Cr3N2 in C2/m, P substituting for N (site 2 of 3), 1 in 18 by r2SCAN+rVV10 (remark: doubtful: the run may have ended in a false, metastable or unconverged electronic or spin state) → density of states within about 0.4 eV of the Fermi level 0.667 states/eV per atom, spin polarisation near the Fermi level 18.30 %, net spin moment of the cell 34.36 μB
monoclinic HfZr₂N₃ in No. 11 by PBEsol → density of states within about 0.4 eV of the Fermi level 0.311 states/eV per atom, shear modulus (Hill average) 159.5 GPa, Young's modulus (Hill average) 400.4 GPa, Poisson's ratio (Hill average) 0.256, longitudinal speed of sound in a polycrystal 7.128 km/s, transverse speed of sound in a polycrystal 4.085 km/s
tetragonal VW₂B₂ in No. 127 by SOGGA11 → density of states within about 0.4 eV of the Fermi level 0.459 states/eV per atom
monoclinic Sc₄CuTe in No. 11 by MGGAC → density of states within about 0.4 eV of the Fermi level 0.869 states/eV per atom
rhombohedral MgRh₂BiO₆ in No. 146, F substitutional on O (F_O) (3-fold site), substitution level 1/24 by r2SCAN → density of states within about 0.4 eV of the Fermi level 0.269 states/eV per atom
orthorhombic MgNi₂H₃ in No. 64 by PBEsol → density of states within about 0.4 eV of the Fermi level 0.277 states/eV per atom, shear modulus (Hill average) 61.81 GPa, Young's modulus (Hill average) 159.5 GPa, Poisson's ratio (Hill average) 0.290, longitudinal speed of sound in a polycrystal 6.272 km/s, transverse speed of sound in a polycrystal 3.410 km/s
orthorhombic MgTi₄N₅ in No. 71 by BEEF-vdW → density of states within about 0.4 eV of the Fermi level 0.329 states/eV per atom
Y6AsSe5 in C2/m, N substituting for Se (site 2 of 3), 1 in 15 by BEEF-vdW → density of states within about 0.4 eV of the Fermi level 0.427 states/eV per atom
rhombohedral Ca₂Pd₃Bi in No. 166 by PBEsol → density of states within about 0.4 eV of the Fermi level 0.455 states/eV per atom, shear modulus (Hill average) 33.57 GPa, Young's modulus (Hill average) 89.35 GPa, elastic constant C11 140.4 GPa, elastic constant C12 51.59 GPa, elastic constant C13 64.85 GPa
ScCo4Al in F-43m, Cu substituting for Co, 1 in 16 by SOGGA11 → density of states within about 0.4 eV of the Fermi level 1.242 states/eV per atom, spin polarisation near the Fermi level -33.15 %, largest spin moment on one atom 0.781 μB
mitrofanovite Pt₃Te₄, Pd substitutional on Pt (Pd_Pt) (next to 6 Te), x_Pd = 16.7% by LDA → density of states within about 0.4 eV of the Fermi level 0.352 states/eV per atom
tetragonal Ta₂TiC₂Si in No. 107 by SCAN+rVV10 → density of states within about 0.4 eV of the Fermi level 0.281 states/eV per atom
monoclinic Hf₃NiSi₃ in No. 12, Ge substitutional on Si (Ge_Si) (next to 7 Hf, 1 Ni and 1 Si), substitution level 1/18 by optB86b-vdW → density of states within about 0.4 eV of the Fermi level 0.446 states/eV per atom
orthorhombic Ba₃Mg₆Cu₂AgIn₃ in No. 42 by SOGGA → density of states within about 0.4 eV of the Fermi level 0.634 states/eV per atom
B2 IrAl in No. 221, As substitutional on Ir (As_Ir), substitution level 1/16 by r2SCAN → density of states within about 0.4 eV of the Fermi level 0.278 states/eV per atom
monoclinic Y₆CoCu₅ in No. 12, Au substitutional on Cu (Au_Cu) (site 2 of 3), substitution level 1/10 by r2SCAN+rVV10 → density of states within about 0.4 eV of the Fermi level 0.652 states/eV per atom